DFT results

crystal & symmetry & system & functional & result \\
\hline
Cu3WO5 & Pc & - & r2SCAN+U & ρ$_{calc}$ 7.14 g/cm3; E$_{compound}$ − E$_{competing}$ phases 50 meV atom⁻¹ \\
rhombohedral MnTi15C8 & R3m & - & r2SCAN & ρ$_{calc}$ 4.56 g/cm3; atomization energy per atom 6.29 eV per atom; density of states at the Fermi level 0.447 per eV per atom \\
orthorhombic BaGa$_{2}$Si$_{4}$ & Cmc2$_{1}$, #36 & no spin & r2SCAN & ρ$_{calc}$ 4.32 g/cm3; atomization energy per atom 4.05 eV per atom; density of states at the Fermi level 0.056 per eV per atom \\
La2WO5 & P2/m & - & r2SCAN & ρ$_{calc}$ 7.36 g/cm3; E$_{compound}$ − E$_{competing}$ phases 23 meV atom⁻¹; atomization energy per atom 6.96 eV per atom \\